| formula | space group | method | result |
|---|---|---|---|
| Pt8Au | Immm | r2SCAN+rVV10 | density 21.17 g/cm³; decomposition energy (negative if stable) 30 meV/atom; atomization energy per atom 5.84 eV/atom; DOS at the Fermi level 1.50 per eV per atom |
| CaRh₆Sn₄ | P-6m2 | r2SCAN+rVV10 | formation enthalpy -0.53 eV/atom |